* spinel Mg₂VO₄, point defect Zr_Mg, substitution level 1/8: LDA density of states within about 0.4 eV of the Fermi level 0.379 states/eV per atom, spin polarisation near the Fermi level 99.11 %, net spin moment of the cell 6 μB, largest spin moment on one atom 1.459 μB
* tetragonal Ti-Ir-Rh compound Ti₄IrRh (P4/mmm): optB88-vdW calculated band gap 0.00 eV
* rhombohedral yttrium palladium boride (Y₂Pd₆B) (R3̄m), (0001) face, 18.5 Å thick film: HSE12s (remark: doubtful: it includes the strain energy of another functional's geometry) surface energy 1.32 J/m²
* (1 1 0)-oriented tetragonal Zn-Al compound ZnAl₃ surface (P4/mmm), 10.0 Å thick film: HISS (remark: doubtful) density of states within about 0.2 eV of the Fermi level 0.268 states/eV per atom